First-principles data

Compound; System; Method; Remark; Isotropic hyperfine constant a(²⁹Si) [MHz]; Silicon-29 dipolar hyperfine coupling constant (A∥ − A_iso)/2 [MHz]
4H-SiC; complex of a fluorine interstitial defect and carbon-site chlorine, 4H polytype, charge +1, spin 1/2, on the hexagonal site of C, about C1 symmetry, nucleus: Si with 4 C at 1.87 to 1.91 Å, 3.13 Å from the atom with the most spin; PBEsol on HSE06 geometries; the isotropic part lacks core polarization; -30.6; -1.98
c-Si; complex of a substitutional tin dopant and a substitutional gold dopant, charge +1, spin 1, about C3v symmetry, nucleus: Si with 4 Si at 2.34 to 2.36 Å, 3.91 Å from the atom with the most spin, mean of 6 alike; DD-PBE0 on HSE06 geometries; "the ground state is unsure; the isotropic part lacks core polarization"; -2.83; -1.97
β-Si3N4; complex of a silicon-on-nitrogen antisite defect and silicon-site germanium, charge +2, spin 1/2, on the N site with 3 Si at a mean 1.74 Å, about Cs symmetry, nucleus: Si with 4 N at 1.73 to 1.74 Å, 4.81 Å from the atom with the most spin, mean of 2 alike; r2SCAN on HSE06 geometries; the isotropic part lacks core polarization; -16.3; -1.40